Calculated properties

When the gas-phase DEA channel Ta(NH2)5 + e⁻ → Ta(NH2)4 + NH2⁻ is calculated with B2GP-PLYP-D3(BJ)//ωB97X-D3(BJ) (remark: not checked against measurements), the thermodynamic threshold energy at 0 K is 3.00 eV.

We ran CCSD(T)//ωB97X-D3(BJ) on the gas-phase dissociative electron attachment e⁻ + SbH2Me → SbHMe⁻ + H (remark: not checked against measurements) and found that its thermodynamic threshold energy at 0 K is 1.69 eV.